Q: What does DFT-HSE06 give for an O vacancy near the interface of HfO2/SiO2 on Si(001) (model 2) (d = 4.6 Å on the amorphous HfO₂ side of interface 3 (second SiO₂/HfO₂ interface), coordinated by 3 Hf) (remark: one site in one model)?
A: The net spin moment, q = +2 is 0.00 μB and the R_min(Hf-Hf) across the vacancy (charge +2) is 3.81 Å.

Q: What does DFT-HSE06 give for the O_N centre near the interface of Al₂O₃-capped GaN(0001) (d = 6.1 Å from interface 2 into GaN, (0001̄) N-face of GaN abutting Al₂O₃, NN: 4 Ga) (remark: one site in one model)?
A: The net spin moment, q = +1 is 0.00 μB, the distance from the O atom to its nearest bonded neighbor, Ga, in the +1 charge state is 2.020 Å and the partial charge of the oxygen atom from intrinsic atomic orbitals, charge state +1 is -0.70 e.

Task: estimate the DFT-HSE06 result for an O vacancy near the interface of HfO2/SiO2 on Si0.75Ge0.25(001) strained to Si (2.5 Å into the amorphous SiO2 from interface 1, the upper (001) face of Si0.75Ge0.25 against SiO2, at a site bonded to 2 Si) (remark: one site in one model).
Answer: net spin moment, q = +1 1 μB, R_min(Si-Si) across the vacancy (charge +1) 4.34 Å and Hirshfeld spin on the main spin-bearing atom, Si, q = +1 0.68 μB

Task: estimate the DFT-HSE06 result for the (V_O + H) complex near the SiO₂/Si₀.₇₅Ge₀.₂₅(001) interface with Si₀.₇₅Ge₀.₂₅ coherently strained to Si (distance from interface 1 into the amorphous SiO₂: 0.4 Å) (remark: one site in one model).
Answer: net spin moment, q = +1 0.00 μB, distance from the H atom to its nearest bonded neighbor, Si, in the +1 charge state 1.566 Å and partial charge of the hydrogen atom from intrinsic atomic orbitals, charge state +1 -0.24 e

Task: estimate the DFT-HSE06 result for an ordinary Si–Si bond with additional N in the vicinity of the interface of SiO₂ with (001) silicon (model 3) (d_int = 1.6 Å (in Si, from interface #1)) (remark: one site in one model; its rebonding leaves an atom further out short of a bond).
Answer: net spin moment, q = -1 0.00 μB, distance from the N atom to its nearest bonded neighbor, Si, in the -1 charge state 1.727 Å and partial charge of the nitrogen atom from intrinsic atomic orbitals, charge state -1 -1.10 e

Task: estimate the DFT-HSE06 result for a Ga vacancy near the interface of Si3N4 on the polar faces of Al0.25Ga0.75N (3.2 Å into the Al0.25Ga0.75N from interface 1, the metal face, (0001), of Al0.25Ga0.75N against Si3N4, at a site bonded to 4 N) (remark: one site in one model; a broken-symmetry spin state).
Answer: net spin moment, q = +1 0.00 μB, R_min(N-N) across the vacancy (charge +1) 3.59 Å and Hirshfeld spin on the main spin-bearing atom, N, q = +1 0.76 μB

Q: What does DFT-HSE06 give for an O vacancy with 2 N in place of 2 O beside it near the interface of amorphous SiO2 on β-Ga2O3(-201) (1.0 Å from interface 1 on the β-Ga₂O₃ side) (remark: one site in one model)?
A: The net spin moment, q = +2 is 0.00 μB.

Q: What does rev-vdW-DF2 on r2SCAN+rVV10 geometries give for one H atom on a free-standing trigonal prismatic (1H) MoS₂ monolayer with one top-plane S atom removed (resting site of an atom coming from above)?
A: The total magnetization is 1 μB.